trigonal ordered Ge0.5Si0.5O2 in P3_121, Si-on-Ge antisite, under the most favorable growth conditions for the defect; r2SCAN with HSE06 band edges (remark: Its formation energy is below zero at every Fermi level, so either the crystal takes up this defect in bulk, or a competing phase that would limit it isn't listed); formation energy with Fermi level in mid gap -0.37 eV
K2NiF4-type barium orthostannate, neutral Ba-site vacancy, Ba-rich regime; DFT (r2SCAN); unrelaxed formation energy 10.21 eV
orthorhombic TbMgNi intermetallic in Cmcm; DFT (r2SCAN); nearest neighbours (Ni–Ni) 2.47 Å; nearest neighbours (Tb–Ni) 2.79 Å; nearest neighbours (Mg–Ni) 2.85 Å
gallium nitride (GaN), S dopant on a N site neighboring a C dopant on a N site; hybrid DFT (HSE06) (remark: the host may rearrange around C_N(+3)); binding energy (positive if they attract) (Fermi level at the valence band's top) -0.13 eV
AlB2-type yttrium disilicide, dilute-limit Ga incorporation; DFT (r2SCAN) (remark: it replaces Si; with a chemical potential of 0.0 eV for the replaced atom); heat of solution from its element -0.40 eV
V0.233Ni0.767B in Cmcm, random alloy; DFT (r2SCAN); energy of formation -0.34 eV/atom
Si, S migration by the vacancy mechanism, diamond-cubic, on Si's site, paired with a vacancy of Si, charge 0; CCSD(T) embedded in RPA+ (remark: By r2SCAN's final energies the form with 2 unpaired electrons is 0.03 eV lower, but its own barrier failed a test; By HSE06's final energies the form with 2 unpaired electrons is 0.12 eV lower, but its own barrier failed a test; HSE06's gap at that k-point is only 0.24 eV in one structure, and the RPA is unsure at small gaps; HSE06's own value at that k-point differs by 0.47 eV from that with the cell's usual sampling, so the defect's levels disperse or its state differs; The program warned of excitonic_instability and gap_may_close; this method missed its lab check); migration barrier (in all three dimensions) 1.78 eV
trigonal barium platinum oxide (Ba5Pt2O9) in P321, C dopant on an O site, Wyckoff position 3f (0.15, 0, 0.5); r2SCAN with HSE06 band edges; transition level above valence band (+2/+1) 0.56 eV; transition level below conduction band (+2/+1) 3.11 eV; transition level above valence band (+1/0) 0.94 eV; transition level below conduction band (+1/0) 2.73 eV; transition level above valence band (0/-1) 1.68 eV; transition level below conduction band (0/-1) 2.00 eV
orthorhombic strontium calcium tin nitride (Sr4Ca3Sn3N2) in Cmmm, (021)-oriented surface, top layer a half layer of Sn, then Sr; DFT (r2SCAN); outer atoms move out from slab middle (Sn) -0.28 Å
Ba2Sc2(B2O5)(BO3)2 in C2/c, Ba on Sc's site, site 4a at 0 0 0; r2SCAN with HSE06 band edges (remark: further charges may be stable); unpaired electrons (charge 0) 1; unpaired electrons (charge -1) 0.00
monoclinic AgMnP2O8(10-1) in C2/m, top layer O, then O and 2 O; DFT (r2SCAN); outer atoms move out from slab middle (O) -0.30 Å
triclinic ordered Hf0.25Zr0.75O2 in P1, N dopant on an O site, crystallographic site 1a located at 0.34, 0.36, 0.4; r2SCAN with HSE06 band edges (remark: further charges may be stable); unpaired electrons (charge +3) 0.00; unpaired electrons (charge +2) 1; unpaired electrons (charge +1) 0.00; unpaired electrons (charge 0) 1; unpaired electrons (charge -1) 0.00